Calculated properties

r²SCAN run on AuRh4Ti3 (space group R-3m, No. 166), (10-10) surface plane, 6.3 Å film finished: vacuum work function = 4.08 eV
GGA-PBEsol run on GeS5Sc6 (space group C2/m, No. 12), (010) surface plane, 16.5 Å film finished: vacuum work function = 3.04 eV
LDA run on Co3NiO8 (space group R-3m, No. 166), 2D sheet, 2 layers finished: vacuum work function = 7.88 eV
MS-B86bl run on CaRuCoSi2 (space group I-4m2), (100) surface, 10.0 Å film finished: vacuum work function = 4.03 eV
GGA-PBEsol run on MoCu (space group P4/mmm), (110) surface, 3.6 Å film finished: vacuum work function = 4.43 eV
GGA-PBEsol run on PdNi2Al3 (space group P4/mmm), (110) surface, 8.2 Å film finished: vacuum work function = 4.79 eV
optPBE-vdW run on CuNi2Ti (space group Pmmn, No. 59), (100) surface plane, 6.3 Å film finished: vacuum work function = 4.69 eV
HSE12s run on InZn3, film, in (001) orientation,, about 8 Å thick, with Cd for the outermost In finished: vacuum work function = 4.19 eV
r²SCAN run on Ni2RhTe6 (space group P-31m, No. 162), (10-10) surface plane, 17.5 Å film finished: vacuum work function = 5.07 eV
GGA-PBEsol run on V2CrCo (space group P4/mmm), (110) surface, 6.1 Å film finished: vacuum work function = 4.77 eV
r²SCAN run on Hf2IrO8Ti, film, in (010) orientation,, about 10 Å thick ({110} on the underlying tetragonal axes), with Se for the outermost O finished: vacuum work function = 5.56 eV
r²SCAN run on MgZn2Zr (space group P4/mmm, No. 123), (110) surface plane, 4.4 Å film finished: vacuum work function = 3.47 eV